Simulation summary

formula; space group; theory; result
ordered In0.25Ga0.75Se; P3m1; PET-MAD-S 1.6+D3(BJ) (machine-learned potential); lowest optical phonon frequency at Γ (imaginary shown as negative) 18.71 cm^-1
ordered MgTe0.25Se0.75; P-43m; MACE-MPA-0 (machine-learned potential); cell volume per atom 28.7 Å³ per atom